Calculated properties

## monoclinic Sm3Ru2Ge4 (100) in C2/m, #12
DFT-r2SCAN results
work function φ: 2.69 eV

## orthorhombic TaNi5BiSe (010) in Cmmm, #65, ISPIN = 1
r2SCAN+rVV10 results
work function φ: 3.96 eV